| compound | case | method | remark | nuclear quadrupole coupling constant C_Q of ¹⁷O [MHz] |
|---|---|---|---|---|
| low-density non-crystalline InGaZnO₄ (mass density 5.53 g/cm³) | O atom (bonded to 2 In, 1 Ga and 1 Zn; 3.95 Å from the defect) at an O vacancy holding one H (charge -1; as H on metal; the missing O was bonded to 4 In; nearest metals In at 1.9 Å, In at 2.0 Å, In at 2.5 Å, In at 2.7 Å and Ga at 3.6 Å) | LAK on r²SCAN geometries | such values missed their lab check; a learned potential made the glass; metals trap two of the electrons, and in HSE06 such forms are almost never as stable as charge +1; includes a lasting rearrangement of the glass; the sign means little, as η is near 1 | -2.19 |